First-principles data

Ni3Zr2 (Cmce, No. 64) by DFT (r2SCAN) => energy of formation -0.4 eV/atom